Computed values

- AuPb2Ga2 (Aea2): RPBE (remark: doubtful: it includes the strain energy of another functional's geometry) formation enthalpy -0.05 eV atom⁻¹
- Pb3SnZr2O9 (Cmmm): WC formation enthalpy -2.18 eV atom⁻¹
- HfPtSi2 (Pmn2_1): DFT (PBEsol) formation enthalpy -0.71 eV atom⁻¹
- BaHfO2 (R3m): DFT (PBE) (remark: doubtful: it includes the strain energy of another functional's geometry) formation enthalpy -2.32 eV atom⁻¹
- ZrNbN2 (Fd-3m): DFT (PBEsol) formation enthalpy -1.60 eV atom⁻¹
- Sn2SbAuTe5 (P3m1): DFT (PBEsol) formation enthalpy -0.15 eV atom⁻¹
- Fe2Co3PdNi2 (Pmm2): TPSS (remark: doubtful: it includes the strain energy of another functional's geometry) formation enthalpy -0.01 eV atom⁻¹
- KNaTaNbO6 (Pmmm): rSCAN (remark: doubtful: it includes the strain energy of another functional's geometry) formation enthalpy -2.80 eV atom⁻¹
- Sr2HfNbO6 (P4/mmm): SevenNet-0 (machine-learned potential) formation enthalpy -3.06 eV atom⁻¹
- NaCoNbO4 (P4322): PBE+U formation enthalpy -2.35 eV atom⁻¹
- RuNiSi2 (P2_1): LAK (remark: doubtful: it includes the strain energy of another functional's geometry) formation enthalpy -0.50 eV atom⁻¹
- FeCo2Mn (C2/m): PET-OMat-S (machine-learned potential) formation enthalpy 0.05 eV atom⁻¹